polar orthorhombic (Pca21) ZrO2 with Mg on 6.25% of the cation sites and Ta on 12.5% of the cation sites, stress-free, one quasi-random Zr26Ta4Mg2O64 cell, single domain, axis 1 the long one and 3 along the polarization as counted from fluorite | r2SCAN (remark: not checked against measurements) | C44: 80 GPa | C55: 73 GPa | C66: 111 GPa
Hf0.5Zr0.5O2:Tm (Pca2₁, 6.25% cation-site substitution, 1.56% of O sites vacant for charge balance), zero external stress, one Hf15Zr15Tm2O63 SQS supercell, one domain, index 1 for the long axis and 3 for the polar axis, pointing along P relative to fluorite | LDA (remark: not checked against measurements) | C44: 85 GPa | C55: 86 GPa | C66: 122 GPa
polar orthorhombic Hf0.5Zr0.5O2 (space group Pca2_1) with 3.12% of the cations replaced by Zn and 3.12% by W, zero external stress, one Hf15Zr15ZnWO64 SQS supercell, one domain, index 1 for the long axis and 3 for the polar axis, pointing along P relative to fluorite | r2SCAN (remark: not checked against measurements) | C44: 86 GPa | C55: 80 GPa | C66: 115 GPa
polar orthorhombic (Pca21) Hf0.5Zr0.5O2 with Sc on 9.38% of the cation sites and P on 9.38% of the cation sites, stress-free, one quasi-random Hf13Zr13Sc3P3O64 cell, single domain, axis 1 the long one and 3 along the polarization as counted from fluorite | PBEsol (remark: not checked against measurements) | C44: 65 GPa | C55: 48 GPa | C66: 74 GPa
polar orthorhombic HfO2 (space group Pca2_1) with 6.25% of the cations replaced by Sr and 12.5% by Nb, zero external stress, one Hf26Nb4Sr2O64 SQS supercell, one domain, index 1 for the long axis and 3 for the polar axis, pointing along P relative to fluorite | r2SCAN+rVV10 (remark: not checked against measurements) | C44: 85 GPa | C55: 78 GPa | C66: 116 GPa
polar orthorhombic ZrO2 (space group Pca2_1) with 3.12% of the cations replaced by V and 1.56% of the anions replaced by N, zero external stress, one Zr31VO63N SQS supercell, one domain, index 1 for the long axis and 3 for the polar axis, pointing along P relative to fluorite | r2SCAN (remark: not checked against measurements) | C44: 83 GPa | C55: 74 GPa | C66: 113 GPa
polar orthorhombic HfO2 (space group Pca2_1) with 6.25% of the cations replaced by La and 3.12% of the anions replaced by H, zero external stress, one Hf30La2O62H2 SQS supercell, one domain, index 1 for the long axis and 3 for the polar axis, pointing along P relative to fluorite | r2SCAN+rVV10 (remark: not checked against measurements) | C44: 95 GPa | C55: 90 GPa | C66: 126 GPa